## perovskite CaTiO3 with 1 La for Ca and 1 K for Ca in 8 formula units, lowest arrangement found, stress-free, space group R3, pseudocubic axes a ≤ b ≤ c
GGA-PBEsol results
remark: not checked against measurements; the perovskite cell's tilts and polarity may come from its cation order; the cell is polar, so this may be a frozen ferroelectric's response; includes local shifts around the defects
ionic contribution to the polarization based on formal charges: 27.3 μC/cm2

## Ruddlesden-Popper Ba5Ti4O13, stress-free, space group Fmm2, the ideal Ruddlesden-Popper cell's axes a ≤ b
GGA-PBEsol results
remark: not checked against measurements; the cell is polar, so this may be a frozen ferroelectric's response
ionic contribution to the polarization based on formal charges: 16.6 μC/cm2

## TiO2 (anatase, 16 f.u.) with In on 1 of the Ti sites and F on 1 of the O sites, stress-free Pmm2 phase, lowest-energy configuration sampled, parent anatase axes ordered a ≤ b
r²SCAN+rVV10 results
remark: not checked against measurements; the cell is polar, so this may be a frozen ferroelectric's response; includes local shifts around the defects
ionic contribution to the polarization based on formal charges: 1.8 μC/cm2

## (111) MgO/BeO superlattice in the rock-salt structure, 1 and 1 cation planes in turn, stress-free, space group R32, pseudocubic axes a ≤ b ≤ c
GGA-PBEsol results
remark: not checked against measurements; the rock-salt cell is probably only metastable; functionals disagree on whether it's polar; the structure is a saddle, not a minimum
ionic contribution to the polarization based on formal charges: 0.0 μC/cm2

## (100)-oriented TiO2/ZrO2 superlattice in the rutile structure, alternating slabs of 7 and 1 cation planes, no applied stress, P2, directions indexed on the ideal rutile cell
GGA-PBEsol results
remark: not checked against measurements; the rutile cell can't hold a distortion that may lower it; functionals disagree on whether it's polar; the cell is polar, so this may be a frozen ferroelectric's response; undoped rutile TiO2 comes out much too soft
ionic contribution to the polarization based on formal charges: 16.9 μC/cm2

## perovskite superlattice with BaTiO3 and BaZrO3 layered parallel to the (001) plane, 2 and 2 cation planes in turn, stress-free, space group Pnc2, pseudocubic axes a ≤ b
GGA-PBEsol results
remark: not checked against measurements; the cell is polar, so this may be a frozen ferroelectric's response
ionic contribution to the polarization based on formal charges: 17.9 μC/cm2

## K/Ta co-substituted Sr5Ti4O13 (Ruddlesden-Popper phase, 1 K replacing Sr and 1 Ta replacing Ti in 2 f.u.), lowest-energy arrangement found, stress-free, space group C2, axes of the ideal Ruddlesden-Popper cell with a ≤ b
DFT-LDA results
remark: not checked against measurements; the cell is polar, so this may be a frozen ferroelectric's response; includes local shifts around the defects
ionic contribution to the polarization based on formal charges: 4.5 μC/cm2

## rutile TiO2 with 1 In for Ti and 1 Ta for Ti in 16 formula units, lowest arrangement found, stress-free, space group Cm, the ideal rutile cell's axes a ≤ b
GGA-PBEsol results
remark: not checked against measurements; the rutile cell can't hold a distortion that may lower it; functionals disagree on how polar it is; the cell is polar, so this may be a frozen ferroelectric's response; undoped rutile TiO2 comes out much too soft; includes local shifts around the defects
ionic contribution to the polarization based on formal charges: 10.3 μC/cm2